Simulation summary

Ru (0001), bare, bis(ethylcyclopentadienyl)ruthenium adsorbed on a full inhibitor layer of phenol (bound by phenol → C6H5O* + ½ H2; 2.5 per nm²), 1.57 nm² cell
functional: r2SCAN+rVV10
d$_{min}$(H_molecule–O_inhibitor): 2.24 Å
Ru height of the precursor above the pristine layer's top heavy atom: 3.8 Å
net Bader charge of the adsorbed molecule: 0.00 e